crystal & space group & theory & result \\
\hline
Y₂ScRhAl₃Si₂ & Amm2 & DFT-r2SCAN & NN Rh–Al separation 2.60 angstrom; NN Al–Si separation 2.62 angstrom; NN Sc–Rh separation 2.73 angstrom; NN Y–Rh separation 2.88 angstrom \\
Tl₄NpSe₄ & C2/m & r2SCAN+rVV10 & NN Np–Se separation 2.79 angstrom; NN Tl–Se separation 2.99 angstrom \\
brannerite-type CuV2O6 & C2/m & DFT-r2SCAN & NN V–O separation 1.65 angstrom; NN Cu–O separation 1.87 angstrom \\
Sc₂SnSb & Cmcm & DFT-r2SCAN & NN Sc–Sb separation 2.85 angstrom; NN Sc–Sn separation 2.97 angstrom \\
KLuAgTe₃ & P2₁/m & r2SCAN+rVV10 & NN Ag–Te separation 2.78 angstrom; NN Lu–Te separation 2.99 angstrom; NN K–Te separation 3.49 angstrom \\
ZrIn & P4/mmm & DFT-r2SCAN & NN Zr–In separation 3.14 angstrom \\
V₅Mn₆Ge & Cmmm & DFT-r2SCAN & NN V–Mn separation 2.57 angstrom; NN Mn–Ge separation 2.62 angstrom \\
CrPuO₄(OH)₂ & P1̄ & DFT-r2SCAN & NN O–H separation 0.97 angstrom; NN Pu–O separation 1.90 angstrom; NN Cr–O separation 1.92 angstrom \\
Sn₃Te₂Se & P3̄m1 & r2SCAN+rVV10 & NN Sn–Se separation 3.02 angstrom; NN Sn–Te separation 3.15 angstrom \\
Ba₃Ni & Cmmm & r2SCAN+rVV10 & NN Ba–Ni separation 3.01 angstrom \\
Ca2RhPt3Sn4 & P-4m2 & DFT-r2SCAN & NN Pt–Sn separation 2.61 angstrom; NN Rh–Sn separation 2.64 angstrom; NN Ca–Sn separation 3.38 angstrom \\
K₂TlWBr₈ & P1̄ & r2SCAN+U+rVV10 & NN W–Br separation 2.53 angstrom; NN Tl–Br separation 2.86 angstrom; NN K–Br separation 3.18 angstrom \\
Sr₆IrSb₂ & P6̄2m & r2SCAN+rVV10 & NN Sr–Ir separation 3.16 angstrom; NN Sr–Sb separation 3.35 angstrom \\
Ce2Co12P7 & P-6 & DFT-r2SCAN & NN Co–P separation 2.10 angstrom; NN Ce–P separation 2.88 angstrom \\
La2MgPt3Zn4 & P-4m2 & DFT-r2SCAN & NN Pt–Zn separation 2.60 angstrom; NN Mg–Zn separation 2.63 angstrom; NN La–Pt separation 3.12 angstrom \\
Sc2RhCuIn4 & Amm2 & DFT-r2SCAN & NN Cu–In separation 2.65 angstrom; NN Rh–In separation 2.69 angstrom; NN Sc–Rh separation 2.86 angstrom; NN Sc–Cu separation 2.88 angstrom \\
Zr₃Ti₄ & P6₃/m & DFT-r2SCAN & distance between nearest titanium atoms 2.87 angstrom; NN Zr–Ti separation 2.90 angstrom \\
TaFeNiRh & Pmmm & DFT-r2SCAN & NN Ni–Rh separation 2.65 angstrom; NN Ta–Fe separation 2.65 angstrom \\
UCuP₂ & I4/mmm & DFT-r2SCAN & NN Cu–P separation 2.39 angstrom; distance between nearest phosphorus atoms 2.67 angstrom; NN U–P separation 2.83 angstrom \\
MgSc5S6 & C2/m & DFT-r2SCAN & NN Mg–S separation 2.55 angstrom; NN Sc–S separation 2.59 angstrom \\
PZT 75/25 & Pm & DFT-r2SCAN & NN Ti–O separation 1.79 angstrom; NN Zr–O separation 2.01 angstrom; NN Pb–O separation 2.38 angstrom \\
Rb₂Y₂US₆ & C2/m & r2SCAN+rVV10 & NN U–S separation 2.71 angstrom; NN Y–S separation 2.74 angstrom; NN Rb–S separation 3.34 angstrom \\
Dy₂CoSi₂ & C2/m & DFT-r2SCAN & NN Co–Si separation 2.33 angstrom; NN Dy–Si separation 2.88 angstrom \\
Sc₄In₃ & R3̄ & DFT-r2SCAN & NN Sc–In separation 2.99 angstrom; distance between nearest scandium atoms 3.10 angstrom \\